DFT results

We ran HSE06 ΔSCF on r2SCAN+rVV10 geometries on a surface Al atom (bonded to 4 O; 2.4 Å below the adsorbate-free surface's top heavy atom) beside intact adsorbed AlCl3 on bare a-Al<sub>2</sub>O<sub>3</sub> surface (coverage 0.90 per nm²) (remark: its lab check passed, but had no case like this; one small patch, and a learned potential made the glass; partly dissociated, with a bond stretched by over 18%; its calibration, in a metal, may not carry over; a bond of the surface opens) and found that its Al 2p3/2 binding energy (referenced to the vacuum level of the adsorbate-free surface, calibrated to one measured line) is 80.58 eV.